{"compound": "a-InGaZnO4 (cooling rate 270 K/ps)", "system": "O atom (bonded to 1 In, 1 Ga and 1 Zn at 1.79 to 2.16 Å), melt-quench model no. 2, without defects", "method": "r2SCAN meta-GGA", "remark": "such values missed their lab check; a learned potential made the glass", "electric quadrupole coupling constant C_Q of the O-17 nucleus [MHz]": -4.05, "η (EFG)": 0.82}